First-principles data

ordered AlP0.5As0.5 [Pmn21], (1 1 0)-oriented surface, film 13.6 angstroms in thickness by GLLB-SC → theoretical band gap 2.91 eV
ordered In0.5Ga0.5S0.5Se0.5 [R3m], sheet, 4-layer by PBE0@PBE → theoretical band gap 1.77 eV